DFT results

(11-20)-oriented Ca2Zn2SiGe surface (space group P-6m2, #187), d_slab = 6.3 Å by r2SCAN+D3(BJ) => work function Φ 4.11 eV
InNiSn (space group F-43m), neutral Sn-on-In antisite, 24-atom cell, from the pure elements by WC => formation energy -0.06 eV
(1 0 0)-oriented Al2BAs3 surface (space group Imm2, #44), d_slab = 11.2 Å by MS-B86bl => conduction band minimum below the vacuum level 4.17 eV
(1 1 0)-oriented Zr3Au surface (space group P4/mmm, #123), d_slab = 6.8 Å by r2SCAN meta-GGA => average DOS within approximately ±0.2 eV of the Fermi level 1.305 states/eV per atom
Cu7Zn (space group Fm-3m, #225), neutral Zn vacancy (V_{Zn}), supercell size: 32 atoms by HSE12s => average DOS within approximately ±0.4 eV of the Fermi level 0.234 states/eV per atom
ZnCr2GeO6 (space group R3, #146), Sn dopant on a Ge site (Sn_{Ge}), 1 in every 4 substituted by r2SCAN meta-GGA => net spin magnetization integrated over the cell 24 Bohr magnetons, largest atomic spin magnetic moment 2.601 Bohr magnetons
Ag2Ga2S3Te (space group C2, #5), As dopant on a S site (As_{S}) (site 1 of 2), 1 in every 12 substituted by r2SCAN meta-GGA => unit-cell edge length a 12.35 Å, b-axis length 5.738 Å, unit-cell edge length c 6.021 Å, average distance from the impurity site to the 4 nearest atoms 2.475 Å, relative change in mean atomic volume 0.655 %
(1 1 0)-oriented Na2LiRhH6 surface (space group Fm-3m, #225), d_slab = 5.1 Å by DFT-LDA (remark: doubtful: it includes the strain energy of another functional's geometry) => surface energy σ 0.59 J m-2